Simulation summary

CuGaSTe in R3m, (11-20) surface, 6.0 Å film / PBEsol / electron affinity (EA) 4.68 eV
ZrMo2O8 in P-3m1, trigonal, 2D sheet, 1-layer-thick film / PBE+D3(BJ) / electron affinity (EA) 5.57 eV
FeNiB2 in Amm2, (010) surface, 4.3 Å film / PBEsol / magnetic moment 0.35 Bohr magnetons per atom
TiTaC2 in R-3m, rhombohedral, (10-10) surface plane, 5.4 Å thick layer / MACE-MPA-0 (machine-learned potential) / E_surf 3.58 J/m2
ordered InTe0.5Se0.5 in Cm, monoclinic, 2D sheet, 2-layer / r2SCAN+D3(BJ) / electron effective mass 0.17 mₑ
Zr2VN3 in P-3m1 / MACE-MPA-0 (machine-learned potential) / formation energy from the elements -1.46 eV/atom
Y2Pd2Pb in P4/mbm, tetragonal, (100) surface plane, 7.7 Å thick layer / PBEsol / E_surf 1.32 J/m2
TiGeO4 in Cmmm, orthorhombic, (010) surface plane, 6.5 Å thick layer / r2SCAN / electron affinity (EA) 6.00 eV